Calculated properties

Q: What does r2SCAN on HSE06 geometries give for Lu on Hf's site next to Si on Hf's site in monoclinic HfO2 [P21/c] (charge 0, spin 1/2, about C1 symmetry, nucleus: O with 1 Si at 1.74 Å, 1 Hf at 2.24 Å and 1 Lu at 2.85 Å, 2.12 Å from the atom with the most spin) (remark: a lower, rearranged state exists)?
A: The quadrupole coupling eQVzz/h of ¹⁷O is 7.93 MHz and the net spin on the atom (in its Voronoi cell) is 0.461 electrons.